In₂Ga₂AsSb₃ [R3̄m, rhombohedral], in the unit cell of In₂Ga₂PSb₃; optPBE-vdW (remark: doubtful); density of states within about 0.2 eV of the Fermi energy: 0.579 states/eV per atom